crystal & case & functional & remark & log10 of the net rate per site in s⁻¹, ignoring competing reactions (150 °C) & log10 of the net rate per site in s⁻¹, ignoring competing reactions (250 °C) & log10 of the net rate per site in s⁻¹, ignoring competing reactions (350 °C) \\
\hline
amorphous SiO$_2$ surface with an OH density of 4.1 nm⁻² & reaction O-H* + Ru(EtCp)2 → O-Ru(EtCp)* + EtCpH (Ru(EtCp)2 = bis(ethylcyclopentadienyl)ruthenium) at a full inhibitor layer of acetic acid (bound by AcOH + OH* → C2H3O2* + H2O; 3.4 per nm²), less one molecule per cell,, 1.45 nm² slab cell, gas phase at 10 Pa & transition-state theory on rev-vdW-DF2//r²SCAN+rVV10 & not checked against measurements; one patch of a glass that a learned potential made; the slab has a lower form; with estimated vibrations & -19.3 & -16.0 & -13.9 \\